Calculated properties

| compound | symmetry | method | result |
|---|---|---|---|
| BaCa4Zn | P4/mmm, no. 123 | r2SCAN | enthalpy of formation -0.05 eV/atom |
| Be2Cl6KLi | R-3, no. 148 | r²SCAN+rVV10 | E_hull 62 meV/atom; E_coh per atom 3.69 eV/atom; D_calc 1.91 g/cm³ |
| Sr2LuTaO6 | P21/c | r2SCAN | E_hull 0.0 meV/atom; E_coh per atom 6.77 eV/atom; D_calc 7.56 g/cm³; E_form (SOC) -3.479 eV/atom |
| Nb8PdSb4Si2 | I-42m, no. 121 | r2SCAN | cell volume per atom 18.3 Å^3/atom |
| AgNbSe4Tl2 | Fddd, no. 70 | r²SCAN+rVV10 | thallium electric field gradient (Vzz) -3.65 ×10²¹ V/m²; thallium electric field gradient (EFG) asymmetry parameter 0.92; silver electric field gradient (Vzz) -4.43 ×10²¹ V/m²; silver electric field gradient (EFG) asymmetry parameter 0.41; niobium electric field gradient (Vzz) 1.66 ×10²¹ V/m²; niobium electric field gradient (EFG) asymmetry parameter 0.94 |
| C20H14N2O2 | P21/c, no. 14 | r²SCAN+rVV10 | electron effective mass for density of states calculations 5.8 m0; electron effective density of states (Nc) at 300 K 3.5e+20 per cm³; energy difference between the first and second conduction bands 0.00 eV; effective mass of holes 3.3 m0; effective hole mass for density of states calculations 7.7 m0; valence band effective density of states Nv at 300 K 5.3e+20 per cm³ |
| Bi6O12Sn | R-3, no. 148 | r2SCAN | number of 6s electrons per bismuth atom in filled states 1.7; bismuth 6s band centre (filled states only, Fermi level at zero) -8.31 eV; number of 6p electrons per bismuth atom in filled states 1.3; bismuth 6p band centre (filled states only, Fermi level at zero) -3.96 eV; number of 5s electrons per tin atom in filled states 0.6; tin 5s band centre (filled states only, Fermi level at zero) -6.58 eV |
| AsPY2 | P4/mmm, no. 123 | r2SCAN | L* value 66; CIE 1976 a* coordinate 2; CIELAB b* (+ yellow, − blue) 1; C* (CIELAB color) 2 |